At the DFT (r2SCAN) level, TaPdNi₂Ge₂ (P4mm) (remark: without LO-TO splitting) shows a highest Γ-point phonon frequency of 283 cm⁻¹.

According to DFT (PBEsol), Ta₆VCr₂Co₃ (Immm) (remark: without LO-TO splitting) has a highest Γ-point phonon frequency of 287 cm⁻¹.

According to DFT (PBEsol), NaBGeO₄ (I4̄) (remark: without LO-TO splitting) has a highest Γ-point phonon frequency of 929 cm⁻¹.

According to DFT (PBEsol), cubic cesium cadmium trichloride (Pm3̄m) (biaxially strained by +4.5% in the (001) plane) (remark: without LO-TO splitting) has a highest Γ-point phonon frequency of 270 cm⁻¹.

According to DFT-LDA, Sn3GeSe4 (Pm) (remark: without LO-TO splitting) has a highest Γ-point phonon frequency of 202 cm⁻¹.

According to DFT (PBEsol), PdNiP (P6̄2m) (remark: without LO-TO splitting) has a highest Γ-point phonon frequency of 346 cm⁻¹.

At the DFT (PBEsol) level, MgSc2Cd (P4/mmm) (on the lattice of MgSc2In) (remark: without LO-TO splitting) shows a highest Γ-point phonon frequency of 273 cm⁻¹.

At the DFT (PBEsol) level, AlYSn₂ (I4/mmm) (constrained to the MgYSn₂ lattice) (remark: without LO-TO splitting) shows a highest Γ-point phonon frequency of 203 cm⁻¹.

At the r2SCAN+rVV10 level, WPtS2Se2 (C2/m) (remark: without LO-TO splitting) shows a highest Γ-point phonon frequency of 322 cm⁻¹.

At the SevenNet-0+D3(BJ) (machine-learned potential) level, PNO₂F₆ (Cmmm) (remark: without LO-TO splitting) shows a highest Γ-point phonon frequency of 2477 cm⁻¹.

According to DFT (PBEsol), CdZnGe2Sb4 (I-4) (remark: without LO-TO splitting) has a highest Γ-point phonon frequency of 218 cm⁻¹.

At the BEEF-vdW level, ordered Cd₀.₂₅Zn₀.₅Hg₀.₂₅Se₀.₂₅Te₀.₇₅ (Cm) (remark: without LO-TO splitting) shows a highest Γ-point phonon frequency of 175 cm⁻¹.

According to hybrid DFT (HSE06), HfPtPdAu (I4̄m2) (remark: without LO-TO splitting) has a highest Γ-point phonon frequency of 168 cm⁻¹.

At the DFT (r2SCAN) level, ordered Cd₀.₂₅Hg₀.₇₅Te (R3m) (1 GPa) (remark: without LO-TO splitting) shows a highest Γ-point phonon frequency of 151 cm⁻¹.

At the DFT (PBEsol) level, Ga₇As₆Bi (I4̄m2) (remark: without LO-TO splitting) shows a highest Γ-point phonon frequency of 267 cm⁻¹.

According to DFT (PBEsol), KNaS (Pnma) (constrained to the KCuS lattice) (remark: without LO-TO splitting) has a highest Γ-point phonon frequency of 403 cm⁻¹.

According to DFT (PBEsol), Ba2Tl2O5 (Ima2) (-1.2% biaxial strain in the (001) plane) (remark: without LO-TO splitting) has a highest Γ-point phonon frequency of 561 cm⁻¹.

At the DFT (r2SCAN) level, Cd₂Zn₄SeS₅ (P1) (remark: without LO-TO splitting) shows a highest Γ-point phonon frequency of 323 cm⁻¹.

At the DFT (PBEsol) level, Mg₃InGe₈ (R3̄m) (remark: without LO-TO splitting) shows a highest Γ-point phonon frequency of 257 cm⁻¹.

At the DFT-LDA level, LiNbPtZn (F4̄3m) (remark: without LO-TO splitting) shows a highest Γ-point phonon frequency of 433 cm⁻¹.

According to PET-OMAD-S (machine-learned potential), ordered Nb₀.₅Ta₀.₅SiC₂ (P3m1) (remark: without LO-TO splitting) has a highest Γ-point phonon frequency of 724 cm⁻¹.

At the MACE-MPA-0+D3(BJ) (machine-learned potential) level, NaAlO2 (I-42d) (remark: without LO-TO splitting) shows a highest Γ-point phonon frequency of 797 cm⁻¹.

At the PET-OMat-S (machine-learned potential) level, C16 Zr₂Ni (I4/mcm) (remark: without LO-TO splitting) shows a highest Γ-point phonon frequency of 205 cm⁻¹.

According to DFT (r2SCAN), Ir₃S₈ (R3̄) (remark: without LO-TO splitting) has a highest Γ-point phonon frequency of 433 cm⁻¹.